First-principles data

Compound, Case, Method, Remark, Result
Σ5 (210)[001] symmetric tilt coincidence-site-lattice boundary in CsCl-type RuAl with P occupying the Al site, one solute atom per 1.19 nm², DFT-r2SCAN, not checked against measurements, energy change on moving the solute from a substitutional site in bulk RuAl to the most stable segregation site -0.84 eV
W substituting for Ru at the coincidence interface of RuAl(110) with Si-terminated 3C-SiC(111), "substituting on the most compressed Ru site, one solute atom per 1.64 nm², matched at 13:20 surface cells, rotated by 16.1°, SiC strained by 0.8% and -1.3%", DFT-r2SCAN, "not checked against measurements; an idealized interface, with no sites tried inside the SiC; the host has moments that may be an artifact", E_seg vs. substitutional solute in bulk RuAl (E_seg < 0: segregation favored) 0.30 eV